First-principles data

When a Cl atom (in Cl3Hf; bonded to Hf, and to In of the surface; one of 2 alike) of reacted HfCl4 (split into Cl3Hf (on In and O) and Cl (on In)) on clean In2O3(111) (bixbyite, space group Ia-3) (adsorbate coverage of 0.56 per nm²) is calculated with r2SCAN+rVV10 (remark: other products may be lower), the chlorine–hafnium bond length is 2.48 Å, the Cl–In bond length to the surface is 2.76 Å and the perpendicular height above the outermost heavy atom of the adsorbate-free substrate is 1.9 Å.